r²SCAN+rVV10 predicts that the band of the bend of OH bonded to Si (the lower in wavenumber of 2 such; 2 modes per cell) at the reacting site before the step O-H* + O-HfCl3* → (O)2HfCl2* + HCl (earlier: HfCl4 binds at O-H and loses Cl as HCl) on amorphous SiO2 with 4.1 OH per nm² (1.5 nm² cell) (remark: such values missed their lab check in r2SCAN+rVV10; one small patch, and a learned potential made the glass) has a lowest harmonic frequency in the band of 871 cm-1 and an ω_harm (highest mode of the band) of 878 cm-1.
r²SCAN+rVV10 gives the band of the antisymmetric Ge-H stretch of GeH3 bonded to Ge (2 modes per cell) at the reacting site after the step Ge2H6(g) → Ge2H5* + H* (at the two atoms of one dimer (bare Si and bare Ge)) on (001) face of silicon (2×1 structure, rest of the surface covered with H) (cell area 2.4 nm²) (remark: the product may have lower forms) a lowest harmonic frequency in the band of 2142 cm-1, an ω_harm (highest mode of the band) of 2152 cm-1, a harmonic infrared absorption frequency for surface-normal polarisation of 2143 cm-1 and a harmonic frequency for in-plane polarization of 2150 cm-1.
r²SCAN+rVV10 predicts that the band of the umbrella of CH3 bonded to Ru and Si (2 modes per cell) at the reacting site after the step SiHMe3 → SiMe3* + H* on bare Ru(0001) (1.0 nm² cell) (remark: such values missed their lab check in r2SCAN+rVV10; the product may have lower forms) has a lowest harmonic frequency in the band of 1292 cm-1 and an ω_harm (highest mode of the band) of 1305 cm-1.
r²SCAN+rVV10 predicts that the band of the rock of CH3 bonded to Si (mixed with the Si-N stretch of NH2 bonded to Si; the highest in wavenumber of 3 such; 3 modes per cell) at the reacting site after the step N-H* + SiMe3Cl → N-SiMe3* + HCl on β-Si3N4(0001) with 6.0 NH2 and 6.0 NH per nm² (1.5 nm² cell) (remark: such values missed their lab check in r2SCAN+rVV10; the product may have lower forms) has a lowest harmonic frequency in the band of 845 cm-1, an ω_harm (highest mode of the band) of 873 cm-1, a harmonic infrared absorption frequency for surface-normal polarisation of 865 cm-1 and a harmonic frequency for in-plane polarization of 855 cm-1.